At the HSE06 hybrid DFT level, a Ga dangling bond (backed by three N) with added F near the interface of Si3N4 on the polar faces of GaN (0.6 Å into the GaN from interface 1, the Ga face, (0001), of GaN against Si3N4) (remark: one site in one model; the site was built around H, so may be tight; a lower structure may be missing; not checked against measurements) shows an Eb (>0 bound) vs. interstitial F at 4.9 Å in GaN, EF = E_VBM(GaN) of 2.17 eV, an energy gained by moving F from an interstitial site 4.9 Å into GaN to the bound site, EF at the gap centre of GaN of 4.38 eV and an Eb (positive = bound) vs. F_i at 4.9 Å depth in GaN, EF = E_CBM of GaN of 3.63 eV.